First-principles data

crystal, space group, system, method, remark, result
the gas-phase dissociative ionization e⁻ + AsH2Et → AsHEt⁺ + H + 2 e⁻, -, -, ωB97M-V//ωB97X-D3(BJ), not checked against measurements, reaction threshold energy from thermochemistry at 0 K 10.95 eV
"native cobalt oxide, modelled as wurtzite CoO(0001) with 5.7 bridging OH/nm²", -, "reaction Ru(tmm)(CO)3 → C7H5O3Ru* + H* (by C-H scission, and then H2O leaves to the gas; Ru(tmm)(CO)3 = tricarbonyl(trimethylenemethane)ruthenium) at a full inhibitor layer of acetic acid (bound by AcOH + OH* → C2H3O2* + H2O; 5.7 per nm²), less one molecule per cell,, 1.40 nm² cell", r2SCAN+rVV10, "not checked against measurements; from a constrained structure, not a true saddle; the highest top is that of the by-product's leaving; the true top may be higher", "ETS − E(separated reactants) 1.30 eV; reaction barrier from the adsorbed state 2.02 eV; energy of an earlier top, at which the bonds change (relative to the separated reactants) 0.40 eV"
amorphous InGaZnO₄ (a-InGaZnO₄), -, "O atom (bonded to 1 In, 1 Ga and 1 Zn; 2.83 Å from the defect) at an O vacancy holding one H (charge -1; as H on metal; the missing O was bonded to 2 Ga and 1 Zn; nearest metals Zn at 1.6 Å, Ga at 1.8 Å, Ga at 1.9 Å, Zn at 3.2 Å and In at 3.3 Å)", r2SCAN meta-GGA, "such values missed their lab check; a learned potential made the glass; it may ionize in a larger cell; metals trap two of the electrons, and in HSE06 such forms are almost never as stable as charge +1", ¹⁷O C_Q 3.98 MHz; EFG tensor asymmetry 0.42
interstitial O in a stack of monoclinic HfO2(010) between TiN(001) electrodes with 7.5 more O per nm², -, "in the electrode's outer plane at interface 1, 9.4×10¹³ per cm²", HSE06 hybrid DFT, one site in one model; the defect moves or rebonds away from this site; includes a wider rearrangement of the stack; not checked against measurements, "defect formation energy at the electrode Fermi level, referenced to O₂ molecules -2.27 eV"
the reactant complex of the gas-phase ligand exchange Nb((CH3)3CN)(N(CH3)2)3 + AlCl3 → Nb((CH3)3CN)(N(CH3)2)2Cl + Al(N(CH3)2)Cl2, -, singlet, ωB97X-D3(BJ), -, distance between the Nb and N atoms whose bond is broken in the reaction 2.21 Å; Mayer bond order for the niobium–nitrogen bond that undergoes cleavage in the reaction 0.49; distance between the Al and Cl atoms whose bond is broken in the reaction 2.17 Å; Mayer bond order for the aluminum–chlorine bond that undergoes cleavage in the reaction 0.88; Nb–Cl distance (bond formed in the reaction) 2.97 Å; Mayer bond order of the Nb–Cl bond formed in the reaction 0.34
wurtzite GaN with Li on 4.17% of the cation sites and Si on 8.33% of the cation sites, -, "stress-free, one quasi-random Ga42Si4Li2N48 cell", HSE06 hybrid DFT, not checked against measurements, piezoelectrically stiffened longitudinal sound velocity along the c axis 8.31 km s⁻¹
gaseous IrCl(OH), -, name: chloro(hydroxo)iridium, ωB97M-V//ωB97X-D3(BJ), -, Ir-centred 5d character of the orbital holding the additional electron in the structurally relaxed anion 96 %; rms radius of the added electron's orbital at the anion equilibrium geometry 1.1 Å
Pt in place of one Cu atom 4.1 Å below the Cu(111) surface, -, -, rev-vdW-DF2, this method missed its lab check on pure metals, "E_sub (Pt replacing Cu, solid Pt and Cu as references) -0.58 eV"
gas-phase reaction Ga(CF3)3 → Ga(CF3)2 + CF3, -, -, r2SCAN-D4//PBE0-D3(BJ), not checked against measurements, bond dissociation enthalpy at 298 K 261.6 kJ mol⁻¹
Si, Fd3̄m, "ordered alloy with Ga substituting for 1 of 16 Si atoms, neutral Si15Ga cell of symmetry F-43m, in shear on (111) along [11-2], other stresses relaxed", r2SCAN meta-GGA, -, strain perpendicular to the slip plane at a shear strain of 21% -0.3 %; strain perpendicular to the slip plane at a shear strain of 24.5% -0.4 %; strain perpendicular to the slip plane at a shear strain of 28% -0.5 %; strain perpendicular to the slip plane at a shear strain of 31.5% -0.7 %; strain perpendicular to the slip plane at a shear strain of 35% -1.1 %; strain perpendicular to the slip plane at a shear strain of 38.5% -1.5 %
Mo(110)/a-Al₂O₃/Mo(110) stack with 6.2 additional O atoms per nm², -, -, HSE06 hybrid DFT, one small model of the interface, Bader electrons gained by the electrode per unit interface area -7.73 per nm²
C₂H₆* → C₂H₅* + H* on N/Ti-terminated TiN(100), -, -, rev-vdW-DF2, not checked against measurements, ΔE_rxn (species adsorbed separately) 1.06 eV
the gas-phase dissociation B(CF3)Cl2 → B(CF3)Cl + Cl, -, -, PBE0-D3(BJ)//ωB97X-D3(BJ), not checked against measurements, BDE(0 K) 5.17 eV
gaseous PtI4, -, name: platinum tetraiodide, binary-encounter-Bethe (BEB) theory on Hartree-Fock orbitals with an ωB97M-V threshold, not checked against measurements; its ionization threshold is unsure; Hartree-Fock's electronic state may differ from DFT's, ionization rate constant Kiz for Maxwellian electrons at Te = 2 eV 1.3e-15 m³/s; ionization rate constant Kiz for Maxwellian electrons at Te = 3 eV 9.1e-15 m³/s; ionization rate constant Kiz for Maxwellian electrons at Te = 5 eV 5e-14 m³/s; ionization rate constant Kiz for Maxwellian electrons at Te = 10 eV 2.2e-13 m³/s
Rh(PF₃)* dissociation to Rh* + PF₃* over Al/Rh-terminated RhAl(110), -, -, RPBE//rev-vdW-DF2, -, activation energy from the adsorbed reactant 1.08 eV
the aqueous cleavage of the Si-O bond of SiF3-OSi(OH)3 (a cluster model of SiO2) by HF2⁻ with NH4⁺, -, "3 further explicit waters, etchant at 1 mol/L, its parts already together, associative path", LC-ωPBE-D3(BJ)/SMD//B3LYP-D4, this method missed its lab check; the change with temperature is unreliable, log10(k_Eyring/s⁻¹) per bond at 80 °C with 1 mol/L pre-associated etchant 8.3
N₂H₄* → NH₂NH* + H* on Ru(0001) precovered with 11.8 O/nm², -, 1.02 nm² cell, harmonic transition-state theory on r2SCAN+rVV10//rev-vdW-DF2, the same calculation in rev-vdW-DF2 missed its lab check on clean surfaces' barriers, "log10 of the forward rate constant in s⁻¹ at 200 °C -1.6; log10 of the forward rate constant in s⁻¹ at 300 °C 1.0; log10 of the forward rate constant in s⁻¹ at 400 °C 2.9; log10 of the reverse rate constant in s⁻¹ at 300 °C, per site at unit coverages 0.6"
fluorine-assisted abstraction NH₃* + F* → NH₂* + HF* on Mo(110) precovered with 7.1 F per nm², -, 1.12 nm² cell, RPBE//rev-vdW-DF2, "not checked against measurements; the layer rearranges into a higher form than its reference, and a lower one may exist; an adsorbed state may be short-lived", ΔE_rxn (species adsorbed separately) 0.83 eV
dissociative attachment process e + SFCl → F⁻ + SCl in the gas phase, -, -, CCSD(T)//ωB97X-D3(BJ), not checked against measurements, reaction threshold energy from thermochemistry at 0 K 0.14 eV
a-Al₂O₃ (7.2 OH/nm²), -, "surface O atom (bonded to H, and to Si of the adsorbate; donating an H bond to O; 1.1 Å below the adsorbate-free surface's top heavy atom) beside reacted SiHCl3 (split into Cl2H2OSi (with OH from the slab, with no bond to the surface) and Cl (on Al)), coverage 0.90 per nm²", HSE06 ΔSCF on r2SCAN+rVV10 geometries, "its lab check passed, but had no case like this; one small patch, and a learned potential made the glass; the surface is metastable, as it has a lower form; other products may be lower", oxygen 1s ionisation energy referred to the adsorbate-free surface's vacuum level after calibration against a single measured line 537.64 eV; XPS chemical shift of O 1s from the substrate component 1.65 eV
the reaction Ni(tmeda)Cl2* → Ni(CH3N(CH2)CH2CH2N(CH3)CH3)Cl2* + H* on Al/Ni-terminated NiAl(110) precovered with 12.2 Al per nm², -, "1.64 nm² cell, tmeda: tetramethylethylenediamine", harmonic transition-state theory on RPBE//rev-vdW-DF2, "an adsorbed state may be short-lived; it may split as it lands; only an estimate, as no saddle converged; may be too fast, as any rise to the separated fragments isn't counted; may be bound too weakly, as this method favours another spin", log10 of the forward rate constant in s⁻¹ at 200 °C -1.3; log10 of the forward rate constant in s⁻¹ at 300 °C 0.9; log10 of the forward rate constant in s⁻¹ at 400 °C 2.5
"Hf(OMe)4 adsorbed on Si0.5Ge0.5(100)-(2×1), with one H on each dimer atom", -, "coverage 0.82 per nm², intact", r2SCAN+rVV10, "one random arrangement of the alloy; at best metastable, as a reacted form is lower in r2SCAN+rVV10", E_def(surface) 0.02 eV; adsorbate distortion energy 0.12 eV; interaction energy between the distorted adsorbate and distorted surface -0.68 eV; nonlocal correlation contribution to the adsorption energy (dispersion) -0.45 eV
α-cristobalite SiO₂(101) surface with 4.9 single silanol groups per nm², -, "band of the rock of CH2 bonded to C and N (mixed with the rock of CH3 bonded to C; the lower in wavenumber of 2 such; 2 modes per cell) at the reacting site after the step O-H* + Hf(NEtMe)4 → O-Hf(NEtMe)3* + HNEtMe, 1.6 nm² cell", r2SCAN+rVV10, such values missed their lab check in r2SCAN+rVV10; the product may have lower forms, ω_harm (lowest mode of the band) 783 1/cm; harmonic vibrational frequency of the band's highest mode 809 1/cm
reaction Al(hfac)Cl2* → AlCl2* + hfac* on Al-terminated θ-CuAl2(001), -, hfac: hexafluoroacetylacetonate, harmonic transition-state theory on r2SCAN+rVV10//rev-vdW-DF2, the same calculation in rev-vdW-DF2 missed its lab check on barriers; DFT didn't follow the whole path, log10 of the forward rate constant in s⁻¹ at 200 °C 3.6; log10 of the forward rate constant in s⁻¹ at 300 °C 5.4; log10 of the forward rate constant in s⁻¹ at 400 °C 6.6; log10 of the fraction of gas-phase collisions with the surface that lead to reaction at 300 °C 0.0
gaseous MoCp(OH)2, -, name: (cyclopentadienyl)dihydroxomolybdenum, r2SCAN-D4//ωB97X-D3(BJ), not checked against measurements; a ground state's spin is unsure, ionisation energy (vertical) 6.19 eV; adiabatic ionization potential 6.20 eV; vertical electron affinity EA_v 0.04 eV; AEA 0.82 eV
substitutional N on the O site in amorphous In-Zn-O (In:Zn = 2:1), -, -, DD-PBE0, "a learned potential made the glass; not checked against measurements, and a related check on crystals missed; the sites that gave a value needn't be typical", "site-to-site standard deviation of the oxygen vacancy filling energy (from ½N₂, charge 0 → -1, EF at the conduction band minimum) 0.60 eV"
a-Ta₂O₅ (4.7 OH/nm²), -, "reaction O-H* + Ru(EtCp)(NC4H4) → O-Ru(EtCp)* + pyrrole (Ru(EtCp)(NC4H4) = (ethylcyclopentadienyl)(pyrrolyl)ruthenium), 1.27 nm² cell, gas at 10 Pa", transition-state theory on r2SCAN+rVV10, not checked against measurements; one patch of a glass that a learned potential made; the slab has a lower form, activation energy from the local Arrhenius slope for gaseous product desorption at 250 °C 0.92 eV; log10 of the pre-exponential of the product desorption step in s⁻¹ at 250 °C 17.3; log10(k_des/s⁻¹) of the gaseous product at 250 °C 8.4
MoOCl₂* → MoOCl* + Cl* on the Si-terminated tetragonal MoSi₂(112) surface, -, -, harmonic transition-state theory on r2SCAN+rVV10//rev-vdW-DF2, the same calculation in rev-vdW-DF2 missed its lab check on barriers, "log10 of the forward rate constant in s⁻¹ at 200 °C 11.3; log10 of the forward rate constant in s⁻¹ at 300 °C 11.5; log10 of the forward rate constant in s⁻¹ at 400 °C 11.7; log10 of the reverse rate constant in s⁻¹ at 300 °C, per site at unit coverages 4.6"
the second transition state in the aqueous cleavage of the Si-N bond of Si(NH2)2F-NHSiH3 (a cluster model of silicon nitride) by water, -, "4 further explicit waters, in pure water, associative path; at this point: H transfer", B3LYP-D4/C-PCM, -, Si–N distance to the leaving group 1.727 Å; imaginary-mode frequency νi (magnitude) 901 1/cm
polar orthorhombic Hf₀.₅Zr₀.₅O₂ with Ce substituting for 6.25% of the cations, -, "(111) film at -1% biaxial strain, one quasi-random Hf15Zr15Ce2O64 cell, uniform polarization reversal through the tetragonal structure", DFT-LDA, not checked against measurements, "ΔEsw (switching barrier) 47.8 meV per formula unit; energy of the switched state referenced to the as-built state, dopants staying on the same sites 6.1 meV per formula unit; ferroelectric polarization Ps along c, half of the total reversal 2P_s 55.7 μC/cm²"
"(NH₂ + H)/AlN(101̄0) at full coverage (one NH₂ atop each surface Al, one H atop each surface N)", -, "band of the N-H stretch of NH bonded to Al and Mo (one mode per cell) at the reacting site after the step N-H* + MoO2Cl2 → N-MoO2Cl* + HCl, 0.9 nm² cell", r2SCAN+rVV10, the product may have lower forms, bond length averaged over the stretching bonds 1.024 Å; axial component of the bond's Cartesian interatomic force constant 38.9 eV/Å²
"free-standing Hf₀.₅Zr₀.₅O₂ slab (parent phase: monoclinic P21/c, orientation: (1̄01), cation layers: 4)", -, "Hf and Zr in alternate planes, bare", r2SCAN+rVV10, "not checked against measurements; the film left that phase as it relaxed, and what it became depends on the search", "excess stress per surface in the direction of the 5.21 Å cell edge (positive values tensile) -2.60 N/m; surface excess stress per side of the slab, at right angles to the 5.21 Å cell axis (negative if compressive) 1.49 N/m; absolute in-plane excess shear stress per surface parallel to the 5.21 Å cell edge 0.01 N/m"